DFT results

| crystal | case | functional | remark | result |
|---|---|---|---|---|
| (1̄11) facet of monoclinic HfO₂ bearing 2.3 terminal and 2.3 bridging hydroxyl (OH) groups per square nanometer | reaction O-H* + Ru(tmm)(CO)3 → O-Ru(CO)3(tmm·H)* (Ru(tmm)(CO)3 = tricarbonyl(trimethylenemethane)ruthenium), simulation cell cross-section 1.31 nm² | rev-vdW-DF2//r2SCAN+rVV10 | r2SCAN+rVV10 missed its lab check on barriers; a lower path may exist; the reference surface relaxed to a lower form; the surface rearranged as it relaxed | apparent activation energy relative to the separated reactants 0.59 eV |
| clean W(110) surface | reaction [C6H5N]H* + Ta(NtBu)(NMe2)3 → [C6H5N]Ta(NtBu)(NMe2)2* + HNMe2 (Ta(NtBu)(NMe2)3 = (tert-butylimido)tris(dimethylamido)tantalum) at a full inhibitor layer of aniline (bound by aniline → C6H6N* + ½ H2; 2.7 per nm²), less one molecule per cell,, simulation cell cross-section 1.48 nm² | optB88-vdW//r2SCAN+rVV10 | not checked against measurements; from a constrained structure, not a true saddle; its electronic state is in doubt | apparent activation energy relative to the separated reactants -0.54 eV; activation energy from the adsorbed state 0.77 eV |